With r²SCAN+D3(BJ), we obtain for a sheet of Hf3TiS4Se4 in Cm (2 layers) an electron effective mass of 0.52 mₑ.

Calculations on ordered GeSe₀.₇₅Te₀.₂₅ in P2₁/m with mBEEF yield an electron effective mass of 0.28 mₑ.

With r2SCAN, we obtain for Mg3ZnCd2S4Se2 in P1 an electron effective mass of 0.22 mₑ.

Calculations on KHBr2 in P63/mmc with r²SCAN+rVV10 yield an electron effective mass of 0.42 mₑ.

Calculations on CaSrSi in F4̄3m with rSCAN yield an electron effective mass of 0.51 mₑ.

Calculations on Rb₅KBr₆ in Cm with r²SCAN+D4 yield an electron effective mass of 0.39 mₑ.

Calculations on a 2D slab of HgCa₂Br₆ in C2/m (thickness of 3 layers) with HSE06+D3(BJ) yield an electron effective mass of 0.48 mₑ.

Calculations on a 2D slab of ordered W₀.₅Mo₀.₅S₀.₅Se₁.₅ in P2₁/m (thickness of 2 layers) with r²SCAN+D3(BJ)-ATM (remark: doubtful) yield an electron effective mass of 0.83 mₑ.

Calculations on CaHgO2 in P63/mmc with r2SCAN yield an electron effective mass of 0.59 mₑ.

With TM, we obtain for TlScGeBr₆ in P312 (remark: doubtful) an electron effective mass of 2.98 mₑ.

With TASK, we obtain for Th₄PNAs₂O₂ in Pm an electron effective mass of 0.71 mₑ.

Calculations on a 2D slab of BSe in R3m (1-layer-thick film) with PBEsol+D3(BJ) (remark: doubtful) yield an electron effective mass of 0.42 mₑ.